Calculated properties

compound & symmetry & system & method & remark & surface energy σ [J/m2] \\
\hline
Al$_5$Si$_{18}$C$_{20}$PN$_4$(110) surface & Pm & - & r2SCAN & may be polar & 3.17 \\
CuPN$_2$(102) surface & I-42d & - & r2SCAN & - & 1.65 \\
PbZn$_{31}$Te$_{32}$(010) surface & Pm & - & r²SCAN+rVV10 & - & 0.39 \\
Zr$_2$IrAl$_3$(12-32) surface & R-3m & - & r2SCAN & - & 2.06 \\
Ni$_5$CuGe$_3$(0001) surface & P6$_3$/mcm & non-spin-polarized & r2SCAN & perhaps lowered by a distortion & 1.30 \\
Fe$_3$InN(110) surface & Pm-3m & - & r2SCAN & - & 1.29 \\
Li$_7$Zn$_4$GaN$_6$(301) surface & C222 & - & r2SCAN & - & 1.25 \\
Zr4PbO2 & P63/mmc & (10-10) surface & r2SCAN & - & 1.31 \\
Al$_4$BiSb$_3$(010) surface & Pmn2$_1$ & - & r²SCAN+rVV10 & - & 0.61 \\
WAl$_3$(001) surface & C2 & - & r2SCAN & - & 1.04 \\
LuInZr$_2$N$_2$(10-11) surface & P6$_3$/mmc & - & r2SCAN & - & 1.60 \\
Y$_4$In$_2$Se$_7$(11-2) surface & C2/m & - & r²SCAN+rVV10 & perhaps lowered by a distortion & 0.71 \\
Mg$_2$SeS$_3$(001) surface & P2$_1$ & - & r²SCAN+rVV10 & - & 0.55 \\
Ba$_6$Sr$_4$V$_6$O$_{25}$(10-10) surface & P3 & - & r2SCAN & - & 0.68 \\
HgBe$_3$Te$_4$(110) surface & I-42m & - & r2SCAN & - & 0.32 \\
W$_3$Ir$_2$Pt$_3$(011) surface & Amm2 & - & r2SCAN & - & 2.62 \\